DFT results

| Compound | Space group | Case | Theory | Remark | Surface energy γ [J/m^2] |
|---|---|---|---|---|---|
| SrTe3 | P-421m | (100) surface, 11.6 Å film | HISS | doubtful: it includes the strain energy of another functional's geometry | 0.20 |
| HfIn₂SiO₇ | #8 | (010) facet, 13.2 Å film | r2SCAN | - | 1.15 |
| In2AlAsSb2 | I-4m2 | (100) surface, 8.8 Å film | MS-B86bl | doubtful: it includes the strain energy of another functional's geometry | 0.43 |
| CoCrTi₂ | #225 | (110) facet, 6.3 Å film | r2SCAN | doubtful | 2.00 |
| TaGe2 | P6222 | (0001) surface, 9.0 Å film | r2SCAN | - | 1.90 |
| Sc4PdNi2Zn | R-3m | (10-10) surface, 6.5 Å film | PET-OMat-S (machine-learned potential) | - | 1.31 |
| Zn₂NI | #62 | (100) facet, 9.5 Å film | PET-OMat-S (machine-learned potential) | - | 0.46 |
| W2IrPt | P4/mmm | (110) surface, 3.9 Å film | PET-OMat-S (machine-learned potential) | - | 2.79 |
| In₂La₃ | #71 | (010) facet, 11.1 Å film | r2SCAN | - | 0.99 |
| Zn₄Cu₄Hf | #139 | (100) facet, 16.8 Å film | vdW-DF2 | doubtful: it includes the strain energy of another functional's geometry | 0.77 |
| Pd₂WNbSi₂ | #11 | (010) facet, 5.5 Å film | r2SCAN | - | 2.33 |
| AlScGe | #12 | (100) facet, 8.2 Å film | HSE12+SOC | doubtful: it includes the strain energy of another functional's geometry | 0.98 |